Computed values

When a Cd<sub>Al</sub> center (site 2 of 4) in kyanite (Al<sub>2</sub>SiO<sub>5</sub>) [P-1, No. 2] (1 out of 8) is calculated with DFT-r2SCAN (remark: doubtful), the energy of substitution is 8.16 eV.
When a free-standing 2D crystal of LuScS<sub>2</sub>Br<sub>2</sub> [Pmm2, No. 25] (1L nanosheet) is calculated with HSE06+D3(BJ) (remark: doubtful: it includes the strain energy of another functional's geometry), the E<sub>form</sub> is -2.23 eV atom⁻¹.